Calculated properties

Task: estimate the RPBE//rev-vdW-DF2 result for scission of surface-bound CoH(PF₃)₂ into surface-bound CoH(PF₃) and PF₃ on Co(0001) (remark: this method puts whole depositions too far uphill; a ligand is bound by another atom than usual).
Answer: reaction energy for separately adsorbed reactants and products -0.10 eV